PBE+U predicts that CaO4TlV (space group P212121) has a formation energy from the elements of -2.50 eV per atom.
optB88-vdW gives PtS2 (space group Pa-3) a formation energy from the elements of -0.33 eV per atom. Measurements on PtS2 (P-3m1) find a formation enthalpy of -108.8 kJ/mol.
PET-OMat-S (machine-learned potential) gives LiAlS2 (space group P3m1) a formation energy from the elements of -1.15 eV per atom.
DFT (PBEsol) gives CHf4N3 (space group C2/m) (starting from C2/m structure 2) a formation energy from the elements of -1.77 eV per atom.
DFT (PBEsol) gives Nb7Fe6 (space group R-3m) a formation energy from the elements of -0.14 eV per atom.
DFT (PBEsol) gives NdRu3Si2 (space group P6/mmm) a formation energy from the elements of -0.65 eV per atom.
r²SCAN+D3(BJ) gives β-HgS a formation energy from the elements of -0.24 eV per atom. Measurements on it find a formation enthalpy of -54.4 kJ/mol (black (metacinnabar)).
DFT-LDA predicts that HfZrS4 (space group P2/m) (remark: doubtful: it includes the strain energy of another functional's geometry) has a formation energy from the elements of -1.70 eV per atom.
TPSS gives Ge2Pd3Pt2Si3 (space group P3m1) (remark: doubtful: it includes the strain energy of another functional's geometry) a formation energy from the elements of -0.16 eV per atom.
PET-MAD-S 1.6 (machine-learned potential) predicts that InAl5N6 (space group P3m1) has a formation energy from the elements of -1.33 eV per atom.
DFT-LDA gives HfO6Sr2Zr (space group Amm2) (remark: doubtful: it includes the strain energy of another functional's geometry) a formation energy from the elements of -3.81 eV per atom.
DFT (PBEsol) gives Al2Cd3Pt3 (space group Pmm2) a formation energy from the elements of -0.32 eV per atom.
MACE-MPA-0 (machine-learned potential) predicts that CHfNTa (space group P3m1) has a formation energy from the elements of -0.79 eV per atom.
DFT-LDA predicts that GeN2OSi (space group Cc) (remark: doubtful: it includes the strain energy of another functional's geometry) has a formation energy from the elements of -1.43 eV per atom.
MACE-MPA-0 (machine-learned potential) predicts that Ge2S8TiZr (space group Immm) has a formation energy from the elements of -0.63 eV per atom.
PW91 predicts that AgC2KMo2 (space group P-6m2) has a formation energy from the elements of 0.46 eV per atom.
MACE-MPA-0 (machine-learned potential) gives N6W5 (space group P63/mcm) a formation energy from the elements of -0.27 eV per atom.
PET-OMAD-S (machine-learned potential) predicts that HfN2V (space group P-6m2) has a formation energy from the elements of -1.49 eV per atom.
MACE-MPA-0 (machine-learned potential) gives Al2MgNbO6 (space group R32) a formation energy from the elements of -2.76 eV per atom.
optB86b-vdW gives C2N2Ti3V (space group R3m) (remark: doubtful: it includes the strain energy of another functional's geometry) a formation energy from the elements of -1.32 eV per atom.
DFT (PBE) gives C3GeSi3Sn (space group R3m) (remark: doubtful: it includes the strain energy of another functional's geometry) a formation energy from the elements of 0.00 eV per atom.
DFT (PBE) predicts that AlGaP2 (space group P-4m2) has a formation energy from the elements of -0.52 eV per atom.
r2SCAN meta-GGA predicts that CdHgSSe (space group R3m) (remark: doubtful: it includes the strain energy of another functional's geometry) has a formation energy from the elements of -0.47 eV per atom.
SevenNet-l3i5 (machine-learned potential) predicts that AlGaInS6Sc (space group R3) has a formation energy from the elements of -0.96 eV per atom.